Calculated properties

compound, space group, functional, remark, magnetic moment per atom [μB per atom]
Cs3 Hf2 K1 O6, "P6₃/mcm, No. 193", r2SCAN, -, 0.00
B2 Be1 O14 Si3 Sr4, "P1, No. 1", r2SCAN, -, 0.00
As1 Ni10 O16 Si2, "R3̄m, No. 166", r2SCAN, the magnetic order is undecided, 0.26
Cd2 La1 P3 Zn1, "Cmcm, No. 63", PBEsol, -, 0.00
YBi3O6, Ia-3, r2SCAN, -, 0.00
As1 S1 W1, "R3̄m, No. 166", r²SCAN+rVV10, -, 0.00
Ruddlesden–Popper Sr₃Ti₂O₇, -, r2SCAN, -, 0.00
Ba2 Ga1 Li1 P2 S1, "I4̄m2, No. 119", r2SCAN, -, 0.00
ZrO(SeO3), P212121, r²SCAN+D4, -, 0.00
Al1 Ba3 N3, "P1̄, No. 2", r2SCAN, -, 0.00
Lu2SiO5, P21/c, r2SCAN, -, 0.00
Fe2 Ga1 Li1 O8 Rh2, "P4₃2₁2, No. 96", r²SCAN+U, -, 0.00
HgIn2Te4, R3, r2SCAN, -, 0.00
Ti2Zn3Al3, Pmmm, PBEsol, -, 0.00
Sc2PbC, R-3m, PBEsol, -, 0.00
Sc2NbRu3, Cmmm, r2SCAN, -, 0.00
In3 Se4, "C2/m, No. 12", optB88-vdW, -, 0.00
Ag4 Lu1 Pd4 Y1, "Amm2, No. 38", r2SCAN, -, 0.00
Ga1 Rb1 Si7 Te12, "P1, No. 1", HSE06, -, 0.00
Ce1 N2 Ti1, "Pnma, No. 62", r2SCAN, the magnetic order is undecided, 0.04
Ru1 Si1, "Pnma, No. 62", r2SCAN, -, 0.00
Hf1 K1 Li1 O3, "Cmcm, No. 63", r²SCANh, -, 0.00
Br1 Cu4 Ge2 H1 I4, "P3̄m1, No. 164", HSEsol, -, 0.00
Bi2 Br1 Cl1 Dy2 O8 Pr2, "P4mm, No. 99", HSE06, 4f moments left out, 0.00